First-principles data

Task: estimate the r2SCAN+rVV10 result for pyrrole adsorbed on bare Mo(110) surface (surface cell area 1.12 nm²).
Answer: shortest distance from the molecule's C to the surface's Mo 2.20 Å, shortest distance from the molecule's N to the surface's Mo 2.20 Å, elongation of the molecule's most stretched C-C bond on adsorption 8 % and net Bader charge of the adsorbed molecule -1.02 e